DFT-HSE06 predicts that AcBr3 in #148 has a calculated least direct gap of 5.70 eV.